DFT results

An oxygen vacancy in zircon-type ScPO$_4$ (I4$_1$/amd) (under the most favorable growth conditions for the defect) was studied in r2SCAN with HSE06 band edges, where its formation energy E$_f$ of the defect with charge +2 for a Fermi level at the top of the valence band equals -4.38 eV, its formation energy E$_f$ of the defect with charge +1 for a Fermi level at the top of the valence band equals -1.25 eV, its formation energy E$_f$ of the defect with charge 0 for a Fermi level at the top of the valence band equals 1.31 eV and its formation energy E$_f$ of the defect with charge -2 for a Fermi level at the top of the valence band equals 14.97 eV.
the BaMoOF$_4$ (001) surface (Pbcm) (a half layer of O termination above F) was studied in r2SCAN+U, where its vertical relaxation of surface oxygen (negative towards the centre of the slab) equals -0.12 Å.
Within r2SCAN, the GaTi$_2$V$_2$Se$_8$ (011) surface (Imm2) (Ti termination above 3 Se) is found to have a work function of 4.0 eV.
Within r2SCAN, a neutral dysprosium vacancy in Dy$_3$InN (Pm$\bar{3}$m) (Dy-rich conditions) is found to have an unrelaxed formation energy E$_f$ of 2.77 eV.
A random solid solution of Zn$_{0.25}$Ni$_{0.75}$Pt (P4/mmm) was studied in r2SCAN, where its average NN distance d(Ni–Ni) equals 2.74 Å, its mean nearest-neighbour Ni–Zn distance equals 2.74 Å, its mean nearest-neighbour Ni–Pt distance equals 2.63 Å, its average NN distance d(Zn–Zn) equals 2.84 Å and its mean nearest-neighbour Zn–Pt distance equals 2.65 Å.
Within r2SCAN with HSE06 band edges, a boron atom occupying a carbon lattice site in Al$_2$CS (I$\bar{4}$2d) (under the most favorable growth conditions for the defect) is found to have an energy of defect formation with the Fermi level at the gap centre of 2.02 eV.
Within r2SCAN with HSE06 band edges, Al on Si's site in Cu2HgSiTeS3 (Cm) (in the growth that favours it most) (remark: further charges may be stable) is found to have an energy of defect formation with the Fermi level at the gap centre of 0.62 eV.
Within r2SCAN, a random solid solution of Rh$_{0.125}$In$_{0.875}$N (P6$_3$mc) is found to have a mixing energy of 115.3 meV/atom, a mixing enthalpy interaction parameter of 2.109 eV per shared site, a net magnetic spin moment μ$_{spin}$ of 0.05 μB/atom, a density ρ of 6.92 g/cm3 and a volume in excess of the Vegard's law prediction of 1.2 %.